DFT results

CaCu6Si2 in P4/mmm; r2SCAN meta-GGA; density 6.27 g/cm³; energy above competing phases 27 meV/atom; cohesive energy 4.08 eV/atom; states at Fermi level 0.27 per eV per atom